{"formula": "monoclinic ZnMgO2", "sg": "#8", "case": "at 2 GPa", "xc": "DFT (PBEsol)", "volume [Å³/atom]": 11.7}
{"formula": "ScMg2Se3F", "sg": "P-6m2", "xc": "rSCAN", "volume [Å³/atom]": 18.3}
{"formula": "hexagonal Ir2La2I", "sg": "#194", "xc": "PET-OMat-S (machine-learned potential)", "remark": "without LO-TO splitting", "highest zone-center phonon [cm-1]": 207}
{"formula": "tetragonal germania", "sg": "#119", "case": "+1% biaxial strain in the (100) plane", "xc": "HSE06@PBE", "calculated smallest direct gap [eV]": 5.198, "observed": "unstrained GeO2 (rutile, P42/mnm): band gap = 4.68 eV"}
{"formula": "TaCuAl2", "sg": "I4/mmm", "case": "+3.38% shear strain between [100] and [001]", "xc": "DFT (PBE)", "calculated band gap [eV]": 0.00}
{"formula": "1T-hafnium disulfide", "xc": "DFT (LDA)", "volume [Å³/atom]": 20.7}
{"formula": "SnSeTe", "case": "freestanding sheet, +2.4% biaxial strain in its plane", "xc": "DFT (LDA)", "lowest optical phonon at the zone centre (negative if imaginary) [cm⁻¹]": 82.30}
{"formula": "cubic CuGa2", "sg": "#225", "xc": "DFT (r2SCAN)", "calculated band gap [eV]": 0.00}